Simulation summary

| compound | symmetry | functional | electron band mass [m_0] |
|---|---|---|---|
| LaAsO4 | I41/amd | DFT (PBEsol) | 0.55 |